| Formula | Symmetry | Functional | Remark | Magnetic moment [Bohr magnetons per atom] |
|---|---|---|---|---|
| silver chlorosodalite (Ag4Al3Si3O12Cl) | - | r2SCAN | - | 0.00 |
| ThTi2O6 | C2/m | r²SCAN+rVV10 | - | 0.00 |
| PrRuC2 | Amm2 | r2SCAN | 4f moments left out | 0.00 |
| Li3NbO4 | I-42m | r2SCAN | - | 0.00 |